Simulation summary

[r2SCAN] terbium indium sulfide (Tb3InS) in Pnma, (103) face: ΔE_ads of undissociated NH3 at the r²SCAN level = -1.16 eV
[r2SCAN] CoCu3Ga6 in P3m1, (10-12) surface: ΔE_ads of undissociated NH3 at the r²SCAN level = -0.89 eV
[r2SCAN] calcium lanthanum nickel silicide (CaLaNi2Si2) in P-3m1, (01-12) face: ΔE_ads of undissociated NH3 at the r²SCAN level = -0.79 eV
[r2SCAN] BaCu3Ga2 intermetallic in Cmcm, (110) face: ΔE_ads of undissociated NH3 at the r²SCAN level = -0.67 eV
[r2SCAN] Cu3Sn4 intermetallic in C2/m, (100) face: ΔE_ads of undissociated NH3 at the r²SCAN level = -0.21 eV
[r2SCAN] Zr4Co2In5 intermetallic in P2/m, (10-1) face: ΔE_ads of undissociated NH3 at the r²SCAN level = -0.76 eV
[r2SCAN] Mn3Ni5 intermetallic in Cmmm, (221) face: ΔE_ads of undissociated NH3 at the r²SCAN level = -0.83 eV
[r2SCAN] Hf2Cu2Ga3 intermetallic in Cmcm, (112) face: ΔE_ads of undissociated NH3 at the r²SCAN level = -1.46 eV
[r2SCAN] hafnium zinc germanide (HfZnGe2) in P4/nmm, (112) face: ΔE_ads of undissociated NH3 at the r²SCAN level = -1.32 eV
[r2SCAN] MnCo4Sn6 intermetallic in Cm, (10-1) face: ΔE_ads of undissociated NH3 at the r²SCAN level = -0.99 eV
[r2SCAN] Hf2MoTl intermetallic in Fm-3m, (110) face: ΔE_ads of undissociated NH3 at the r²SCAN level = -1.21 eV
[r2SCAN] Sc3Sb2Se(010) surface in Immm: ΔE_ads of undissociated NH3 at the r²SCAN level = -1.08 eV